DFT results

We ran DFT-PBEsol on hydrogen interstitial impurity at the (111) twin interface in MnP-type NiSi (1 solute atom per 1.14 nm²) (remark: not checked against measurements) and found that its segregation energy at the most stable site, relative to an interstitial site in bulk NiSi (negative = favourable) is -0.79 eV.